* ZrSeS2 (P2_1/m, no. 11), carriers: electrons: a calculation of masses (PBEsol's bands fitted to HSE06's, without spin-orbit coupling) effective mass m* of electrons along the axis of smallest mass from the HSE06 hybrid functional 0.18 m₀, HSE06 electron effective mass along the heaviest direction 2.83 m₀, HSE06 electron DOS mass 0.91 m₀, assured conduction-band density of states effective mass at the HSE06 level 0.72 m₀, Nv*K* (electrons, HSE06) 3.4, assured electron complexity factor (HSE06) 3.1